Simulation summary

α-Al2O3 (R-3c), C on O's site next to Ga on Al's site, charge 0, spin 1, about C1 symmetry, nucleus: O with 4 Al at 1.86 to 1.99 Å, 2.73 Å from the atom with the most spin, mean of 2 alike; r2SCAN on HSE06 geometries; quadrupole coupling eQVzz/h of ¹⁷O 2.14 MHz; net spin on the atom (in its Voronoi cell) 0.043 electrons
monoclinic HfO2 (P21/c), La on Hf's site next to Ta on Hf's site, charge -1, spin 1/2, about C1 symmetry, nucleus: O with 3 Hf at 2.07 to 2.34 Å, 1 Ta at 2.25 Å and 1 O at 2.38 Å, 2.25 Å from the atom with the most spin; r2SCAN on HSE06 geometries (remark: the sign means little, as η is near 1); quadrupole coupling eQVzz/h of ¹⁷O 1.37 MHz
monoclinic ZrO2 (P21/c, no. 14), Ag substituting for Zr (Ag_Zr), charge +2, spin 1/2, about C1 symmetry, nucleus: O with 3 Zr at 2.07 to 2.13 Å, 2.67 Å from the atom with the most spin; r2SCAN on HSE06 geometries (remark: a lower, rearranged state exists; the sign means little, as η is near 1); quadrupole coupling eQVzz/h of ¹⁷O -0.87 MHz